Computed values

Al(NMe2)3 adsorbed on bare RuAl(110), coverage 1.00 per nm², intact by rev-vdW-DF2 (remark: the same calculation in r2SCAN+rVV10 missed its lab check; counts from the monomer, though the vapour can be largely dimers) -> binding energy to the surface (negative if bound) -2.94 eV
β-SiC, Ni_Si defect, M_tot = 2 μ_B at q = 0, M_tot = 3 μ_B at q = -1 by HISS (remark: this method missed its lab check) -> charge-state transition level (0/-) referenced to the VBM 1.08 eV, charge-state transition level (0/-) under the CBM 1.67 eV
the gas-phase dissociative electron attachment e⁻ + Ru(dmbd)(CO)3 → Ru(CO)3⁻ + dmbd, dmbd: 2,3-dimethylbutadiene by PBE0-D3(BJ)//ωB97X-D3(BJ) (remark: not checked against measurements) -> thermochemical threshold Eth(0 K) 1.04 eV
zinc-blende ZnSe (F-43m, No. 216), W_Zn defect by HSE -> maximum stable charge state, q_max 2 e, lowest charge state that is stable 0.00 e
Ti-site vacancy in a-TiSi, averaged over sites by PBEsol on r2SCAN geometries (remark: not checked against measurements; a learned potential made the glass; sites were chosen for an easy hop of the host's atom) -> vacancy formation energy relative to bulk Ti 2.37 eV
gas-phase dissociative electron attachment e⁻ + Rh(OMe)3 → Rh(OMe)2 + OCH3⁻ by CCSD(T)//ωB97X-D3(BJ) (remark: not checked against measurements) -> thermochemical threshold Eth(0 K) 0.84 eV
gas-phase dissociative electron attachment e⁻ + SiCl2(OMe2) → SiCl2⁻ + Me2O by ωB97M-V//ωB97X-D3(BJ) (remark: not checked against measurements) -> thermochemical threshold Eth(0 K) -0.41 eV
gaseous BMe2(NHMe), name: dimethyl(methylamino)borane by binary-encounter-Bethe (BEB) theory on Hartree-Fock orbitals with an ωB97M-V threshold (remark: not checked against measurements) -> ionization rate constant Kiz for Maxwellian electrons at Te = 2 eV 2.3e-16 m³/s, ionization rate constant Kiz for Maxwellian electrons at Te = 3 eV 2e-15 m³/s, ionization rate constant Kiz for Maxwellian electrons at Te = 5 eV 1.5e-14 m³/s, ionization rate constant Kiz for Maxwellian electrons at Te = 10 eV 8.3e-14 m³/s
zinc-blende ZnS(110), with one H2S for each top Zn, a third of them split into SH and H, C atom (in C3H9Si; bonded to 3 H and Si; one of 3 alike) of the adsorbed product of the step S-H* + SiMe3(NMe2) → S-SiMe3* + HNMe2, coverage 0.82 per nm² by r2SCAN ΔSCF on r2SCAN+rVV10 geometries (remark: not checked against measurements; the surface is metastable, as it has a lower form; the product may have lower forms) -> C 1s core-level shift relative to C bonded to 3 H and one Si in gas-phase SiMe3(NMe2) -0.53 eV, initial-state component of the C 1s chemical shift with respect to C with one Si and 3 H neighbours in N,N-dimethyltrimethylsilylamine vapour 0.74 eV, final-state contribution to the C 1s core-level shift relative to C bonded to 3 H and Si in gas-phase SiMe3(NMe2) -1.27 eV
alpha-Al2O3 (R-3c), Hf on Al's site next to N on O's site, charge 0, C1 symmetry, local vibrational mode: the only one by r²SCAN (remark: its lab check passed, but had no case like this; the structure may be metastable in r2SCAN; may lie within the host's longitudinal optical band) -> wave number within the harmonic approximation 926 cm⁻¹, localised-mode wavenumber in the harmonic approximation for ¹⁵N rather than ¹⁴N on the defect's N site 907 cm⁻¹
ruthenium atom in place of aluminum at the Σ5 [001](210) symmetric tilt grain boundary in L12 Al3Sc, preferred segregation site, areal solute density 1/1.12 nm⁻² by r²SCAN -> nearest Al neighbour distance from the Ru solute 2.44 Å, nearest Sc neighbour distance from the Ru solute 3.00 Å, Voronoi volume of the Ru solute 16.7 Å3
the gas-phase ligand exchange SiH2Cl2 + SiH3N(CH3)2 → SiHCl2N(CH3)2 + SiH4 by ωB97X-D3(BJ) -> length of the newly formed Si–N bond in the first product 1.69 Å, Mayer bond order (MBO) of the newly formed Si–N bond in the first product 1.24, Hirshfeld stockholder charge on the first product's silicon atom 0.37 e, interatomic distance R(Si-H) of the newly created bond in the second product 1.48 Å, Mayer bond order of the second product's new silicon–hydrogen bond 0.96, q_Hirshfeld(Si) in product 2 0.29 e
interstitial C near the interface of SiO2 on 4H-SiC(1-100), 0.2 Å into the 4H-SiC from interface 1, bonded to 1 C + 1 O at charge +2, bonded to 1 C + 1 O + 1 Si at charge -4 by HISS (remark: one site in one model; shallow levels aren't counted; includes a wider rearrangement of the stack; probably a metastable form; its depth differs with its charge) -> thermodynamically stable charge state with EF at the 4H-SiC valence band maximum 2 e, stable defect charge in the n-type limit (EF = E_CBM) of 4H-SiC -3 e
amorphous In-Ga oxide (In:Ga = 2:1), O atom (bonded to 1 In and 2 Ga; 3.72 Å from the defect) at interstitial H (charge -1; as a hydroxyl; nearest metals Ga at 2.4 Å, In at 2.6 Å, In at 2.6 Å, Ga at 2.8 Å and In at 2.9 Å) by r²SCAN (remark: such values missed their lab check; a learned potential made the glass; metals trap two of the electrons, and in HSE06 such forms are almost never as stable as charge +1) -> C_Q(¹⁷O) 5.16 MHz, asymmetry ηQ of the quadrupole coupling tensor 0.47
amorphous In-Ga-Zn oxide (In:Ga:Zn = 5:1:3), Zn atom (bonded to 4 O at 1.89 to 2.10 Å), defect-free, quenched sample 4 by LAK on r2SCAN geometries (remark: such values missed their lab check; a learned potential made the glass) -> QCC C_Q for Zn-67 -26.9 MHz
bare Mo(110) versus bare amorphous HfO2, initial uptake of MoO2Cl2 with no inhibitor, precursor pressure at the surface 10 Pa by transition-state theory on rev-vdW-DF2//r2SCAN+rVV10 (no better than guessing on published processes) (remark: this method missed its lab check on sticking probabilities; first steps on ideal surfaces, not a film's selectivity; one patch of a glass that a learned potential made; the limits are for a further step that takes 1 s or no time; this approach missed its lab check on selectivity; uptake on Mo(110) may be too high; uptake on bare HfO2 may be too high) -> lower limit of log10 of the uptake rate on Mo(110) over that on bare HfO2 (550 °C) 0.0, upper limit of log10 of the uptake rate on Mo(110) over that on bare HfO2 (550 °C) 3.3